According to PBE0-D3(BJ)/SMD//B3LYP-D4, the cleavage of the In–As bond by aqueous OH⁻ in the In(OH)$_{2}$(H$_{2}$O)-AsH$_{2}$ cluster model of InAs (hydrolytic pathway, 1 M etchant, 6 added explicit waters) (remark: this method missed its lab check; the metal has fewer neighbors than in many solids, so may react far more easily than its film; the metal may hold too few waters; ωB97M-V's barriers on metals are below measured ones) has a ΔG‡ at 25 °C (maximum rise in G from the reactants or any prior minimum) of 108.7 kJ/mol and a log10 of the reaction rate per bond in 1/s from the Eyring equation at 25 °C with 1 M etchant of -6.2.
According to optB88-vdW//rev-vdW-DF2, H$_{2}$_ads → 2 H_ads on Ru(10$\bar{1}$5) (preadsorbed acac, 2.4 nm⁻²) (1.69 nm² cell, acac: acetylacetonate) (remark: the same calculation in rev-vdW-DF2 missed its lab check on clean surfaces' barriers; it may split as it lands) has a forward activation barrier from the adsorbed reactant of 0.12 eV.
According to HISS, In on P's site in zinc-blende InP (F-43m) (net spin 2 μB at charge +2 and 3 μB at charge +1) (remark: the spin is unsure; such values missed their lab check) has a vertical luminescence energy for conduction-band electron capture, initial defect charge +2 of 0.84 eV and a vertical photoionization energy for hole emission from charge state +2 of 0.89 eV.
At the PBEsol + non-self-consistent spin-orbit coupling on rescaled r2SCAN geometries level, a substrate-free layer, 1.96 nm thick, parallel to the (0001) plane of NTa$_{2}$ (P$\bar{3}$m1) (12-atomic-layer slab, both surfaces Ta-terminated, unrelaxed spacing of 1.26 Å to the subsurface N layer, T = 300 K, transport along [11$\bar{2}$0]) (remark: not checked against measurements) shows a ballistic conductance per width G/W at -0.2 eV relative to the Fermi level of 15.8 G₀/nm, a ballistic conductance per width G/W at -0.1 eV relative to the Fermi level of 15.2 G₀/nm, a ballistic conductance per width G/W at +0.1 eV relative to the Fermi level of 14.3 G₀/nm and a ballistic conductance per width G/W at +0.2 eV relative to the Fermi level of 14.6 G₀/nm.
According to PBEsol, the band of the Si-O stretch of OH bonded to Si (mixed with the motion of the slab's own bonds; bend of OH bonded to Si; 2 modes per cell) at the reacting site before the step O-SiMe3* + GaMe3 → O-GaMe2* + SiMe4 (earlier: SiMe3(NMe2) binds at O-H and loses NMe2 as HNMe2) on hydroxylated α-cristobalite SiO$_{2}$(101) (single silanols, 4.9 OH/nm²) (1.6 nm² supercell) (remark: not checked against measurements) has an I$_{IR}$ per cell (E ⊥ surface) of 2.8 km/mol.
At the HSE06 level, Fe on In's site with added H near the interface of amorphous HfO2 on amorphous In2O3 (3.0 Å into the amorphous In2O3 from interface 1) (remark: one site in one model) shows a net spin magnetic moment in charge state +4 of 4 Bohr magnetons and a largest Hirshfeld atomic magnetic moment, on Fe, in charge state +4 of 3.54 Bohr magnetons.
At the TASK on r2SCAN+rVV10 geometries level, a shorted capacitor of wurtzite Al0.67Sc0.33N (0001) between Mo(110) electrodes (8 cation planes thick, ordered alloy with zigzag chains of the rarer cation, bcc Mo strained to fit the film, abrupt single-domain model, with Nb in place of the metal of the electrode's first plane at its top interface) (remark: not checked against measurements; such voltages were far off in lab checks, mostly with the wrong sign) shows a built-in voltage V$_{bi}$ (top minus bottom electron barrier, D = 0) of -0.26 V.
At the HSE06 level, gallium-site lithium paired with gallium-site tin in β-Ga$_{2}$O$_{3}$ (charge +1, spin 1, on the Ga site with 4 O at a mean 1.84 Å and the Ga site with 6 O at a mean 2.00 Å, about Cs symmetry, nucleus: Ga with 6 O at 1.93 to 2.07 Å, 2.01 Å from the atom with the most spin, mean of 2 alike) (remark: the isotropic part lacks core polarization) shows a ⁶⁹Ga isotropic hyperfine coupling of -29.0 MHz and an axial hyperfine coupling constant b of ⁶⁹Ga (with A∥ = a + 2b) of -0.30 MHz.
According to PBEsol on HSE06 geometries, an O vacancy (charge 0; 1.6 Å into the amorphous SiO2 from the SiO2/HfO2 interface nearest the channel's upper face; nearest its centre are Si at 1.1 Å, Si at 1.3 Å and O at 2.1 Å) in a stack of HfO$_{2}$/SiO$_{2}$ (IL)/Si(001) (remark: atoms' shifts narrowly missed their lab check; one small model of the interface) has an initial-state contribution to the defect-induced O 1s binding-energy shift of an atom 2.7 Å from the defect's center of 0.09 eV, an initial-state contribution to the defect-induced O 1s binding-energy shift of an atom 3.1 Å from the defect's center of 0.19 eV, an initial-state contribution to the defect-induced Si 2p binding-energy shift of an atom 3.2 Å from the defect's center of 0.67 eV, an initial-state contribution to the defect-induced O 1s binding-energy shift of an atom 3.2 Å from the defect's center of -1.36 eV, an initial-state contribution to the defect-induced Si 2p binding-energy shift of an atom 3.5 Å from the defect's center of 0.06 eV and an initial-state contribution to the defect-induced O 1s binding-energy shift of an atom 3.6 Å from the defect's center of 0.24 eV.
At the rev-vdW-DF2 level, solid Cd2(C7H14NS2)4 (C7H14NS2 has SMILES CC(C)N(C(=S)[S-])C(C)C) (molecular crystal, space group P21/c, 2 formula units per primitive cell) shows a mean r(Cd–S) of 2.649 Å, a closest approach of sulfur and hydrogen atoms in different molecules of 2.75 Å, a closest intermolecular H···H contact of 2.11 Å, a closest approach of sulfur and carbon atoms in different molecules of 3.52 Å and a closest approach of cadmium and carbon atoms in different molecules of 4.00 Å.
According to optB88-vdW on rev-vdW-DF2 geometries, an ordered monolayer of the phosphonic acid C12H11O3P (R-PO(OH)2 → RPO3H* + H*, R = biphenyl-4-yl, H* on a surface anion) on bare AlN(10-10) (2.59 molecules per nm², 2 per cell) (remark: this kind of calculation missed its lab check; such changes were mostly too negative; protons moved, so the layer isn't quite the equation's product) has a work function change upon coating (vacuum level shift, no band bending) of 1.45 eV.
At the DLPNO-CCSD(T)/CBS//B3LYP-D4 plus ωB97M-V/SMD solvation level, HF-promoted aqueous Si–F hydrolysis in Si(SiH$_{3}$)$_{3}$–F (a model cluster for Si after halogen etching) (plus 3 explicit H2O, etchant conc. 1 M, proceeding associatively) (remark: this method missed its lab check) shows a Gibbs free energy change from the separated reactants to the product complex at 25 °C of 44.8 kJ/mol.
At the r2SCAN+rVV10 level, a surface Zr atom (bonded to 6 O, and to C of the adsorbate; 1.8 Å below the adsorbate-free surface's top heavy atom) beside reacted CF2 (split into CHFO (with OH from the slab, on Zr) and F (on Zr)) on hydroxylated monoclinic ZrO2(-111), with 4.5 bridging OH per nm² (coverage 0.75 per nm²) (remark: other products may be lower) shows a shortest Zr–O bond length of 2.08 Å, a distance from Zr to its farthest bonded O neighbor of 2.22 Å and a Zr(surface)-C(adsorbate) bond distance of 2.49 Å.
At the PBE0-D3(BJ) on r2SCAN+rVV10 geometries level, one CH4 molecule in glassy TiSi$_{2}$O$_{6}$ (at one cell's bottleneck, in a ring of 3 Ti, 4 Si and 7 O atoms, centred 2.17 Å from the nearest atom of the undisturbed glass, closest contact H to O 2.09 Å) (remark: not checked against measurements; a learned potential made the glass) shows a bottleneck energy of the easiest permeation path through the glass, relative to the permeant in vacuum of 1.85 eV.
At the r2SCAN ΔSCF on r2SCAN+rVV10 geometries level, a C atom (in C2H6Al; bonded to 3 H and Al; one of 2 alike) of reacted AlMe3 (split into C2H6AlCl (with Cl from the slab, on Cl) and CH3 (on Si)) on dimerized (100) surface of Si$_{0.5}$Ge$_{0.5}$ with (2×1) periodicity and one chlorine atom adsorbed on each dimer atom (at a coverage of 0.82/nm²) (remark: its lab check passed, but had no case like this; one random arrangement of the alloy; other products may be lower) shows a C 1s binding energy (referenced to the vacuum level of the adsorbate-free surface, calibrated to one measured line) of 288.47 eV.
At the r2SCAN level, cobalt diffusing interstitially in HfO$_{4}$Si (I4$_{1}$/amd) (path: the lowest for long-range travel along one line, charge 0) (remark: a rival form or path lies close; the supercell may bias an open shell's anisotropy; not checked against measurements) shows a migration barrier at a hydrostatic volumetric strain of -1.5% of 0.544 eV, a migration barrier at a hydrostatic volumetric strain of +1.5% of 0.507 eV, a migration barrier E$_{m}$ (ε$_{biaxial}$ = -2%, (001) plane) of 0.635 eV, a migration barrier E$_{m}$ (ε$_{biaxial}$ = +2%, (001) plane) of 0.407 eV, an E$_{m}$ under [100] uniaxial stress at -1% strain (most favourable orientation) of 0.534 eV and an E$_{m}$ under [100] uniaxial stress at +1% strain (most favourable orientation) of 0.484 eV.